DFT results

DFT (r2SCAN) run on hexagonal SnGa3Mg3 [#176] finished: reflectance (450 nm) = 84 %, reflectance (550 nm) = 83 %, reflectance (633 nm) = 83 %, reflectance (650 nm) = 83 %